At the DFT-LDA level, La3YAl4O12 (Im-3m) shows a theoretical E_gap of 3.25 eV.

At the revPBE level, NaNbS2 (P63/mmc) (remark: without LO-TO splitting) shows a top zone-centre optical mode of 400 1/cm.